Computed values

| compound | symmetry | case | theory | remark | result | experimental value |
|---|---|---|---|---|---|---|
| C2 Nb1 Si1 | No. 160 | - | GGA-PBE | without LO-TO splitting | highest phonon wavenumber at q = 0 (without LO–TO splitting) 683 cm⁻¹ | - |
| 9R-ZnS | R3m | (11-20) surface, 7.5 Å film | HSE | - | electron affinity 2.80 eV | ZnS (zincblende, F-43m): electron affinity 3.9 eV |
| HfTiO4 | Pmn21 | - | optB88-vdW | - | calculated E_gap 2.05 eV | HfTiO4 (orthorhombic, Pbcn): optical gap 3.42 eV (film, annealed, indirect allowed transition, XPS Hf:Ti 0.38:0.62, optical absorption) |
| Hf1 Pt1 Si1 | No. 62 | Ag substituting for Pt, substitution level 1/8 | SevenNet-l3i5 (machine-learned potential) | - | substitution energy 2.29 eV | - |
| CrIrCoPb | F-43m | (110) surface, 4.5 Å film | GGA-PBE | doubtful: the run may have ended in a false, metastable or unconverged electronic or spin state | γ_surf 0.79 J/m2 | - |
| (100) Co2 Si2 Ta1 Ti1 surface | No. 31 | 7.3-Å-thick slab | rSCAN | doubtful: it includes the strain energy of another functional's geometry | γ_surf 3.05 J/m2 | - |
| chalcopyrite MgSnP2 | - | - | MACE-MPA-0 (machine-learned potential) | - | E_f -0.33 eV/atom | - |
| (100) Co1 Cu1 surface | No. 12 | 14.4-Å-thick slab | GGA-PBE | - | average nearest-neighbor distance 2.422 Å; z_max − z_min of the slab's atomic positions 12.46 Å; minimum distance between any two atoms 2.315 Å | - |